CaYAl₈ in Cmmm, +2.4% [010] uniaxial strain; LDA; DOS near EF (about ±0.2 eV): 0.449 states/eV per atom; elastic strain energy: 2.713 meV per atom; uniaxial stress (tension positive): 2.138 GPa
Ni₃Fe in C2/m, biaxial ε∥ = -0.5%, (001) plane; GGA-PBE; longest Fe bond length in the first coordination shell: 2.512 angstrom; perpendicular strain ε⊥ along the (001) normal: 0.488 %
SnCuO₂, two-dimensional crystal; MS2 (remark: doubtful); DOS near EF (about ±0.2 eV): 0.215 states/eV per atom
potassium nitrate in R3m, +2% [11̄00] uniaxial strain; GGA-PBE (remark: without LO-TO splitting); ω_max(Γ): 1342 1/cm
rock-salt AgCl in Fm-3m, -1.5% uniaxial strain along [110]; MACE-MPA-0+D3(BJ) (machine-learned potential); elastic strain energy: 0.216 meV per atom; uniaxial stress (tension positive): -0.219 GPa
ZnSnBi₂ in R3m, strained +1.5% in shear between [112̄0] and [0001]; GGA-PBEsol; mean distance to the closest neighbouring atom: 2.772 angstrom; shortest Zn–X distance (X in the first shell): 2.676 angstrom; longest Zn bond length in the first coordination shell: 2.830 angstrom
AuGaSeTe, two-dimensional crystal; rSCAN (remark: doubtful); E_vac − EF: 4.80 eV
lutetium scandate in P2/m; SevenNet-0 (machine-learned potential); cell volume per atom: 12.0 Å^3/atom
Y₃NbO₇ in Cmcm; MACE-MPA-0+D3(BJ) (machine-learned potential); isotropic shear modulus μ (Hill approximation): 80.39 GPa; Hill Young's modulus EH: 203.2 GPa; vs experiment: Y3NbO7 (Fm-3m): Young's modulus = 236 GPa
MgScAlO₄ in R3m, P = 8 GPa; GGA-PBEsol; lowest ω_opt(Γ) (< 0 if imaginary): 141.6 1/cm
Sr3Ca3Au2Hg2 in Amm2; GGA-PBEsol (remark: doubtful); DOS near EF (about ±0.2 eV): 0.560 states/eV per atom
CaH2 in Fm-3m, at 16 GPa; GGA-PBE; density ρ: 2.217 g/cm³; mean distance to the closest neighbouring atom: 2.171 angstrom; minimum Ca–neighbor distance d_min: 2.171 angstrom; vs experiment: CaH2 (Pnma) at ambient pressure: density = 1.902 g/cm³ (298 K)
InGa₂P₂Sb in P3m1; PET-OMAD-S (machine-learned potential); incompressibility: 61 GPa
α-LiAlO2 in R-3m, +2.4% biaxial strain in the (0001) plane, other dimensions held; SevenNet-l3i5 (machine-learned potential); elastic strain energy: 13.11 meV per atom; half-trace of the in-plane stress tensor (compression negative): 10.02 GPa
Sr2SnZrO6 in Amm2, at 4 GPa; HSE06@PBE; computed Eg: 4.31 eV
NbW₃S₈ in Pmm2, biaxial ε∥ = +0.5%, (010) plane; GFN1-xTB (tight binding); cell volume per atom: 17.0 Å^3/atom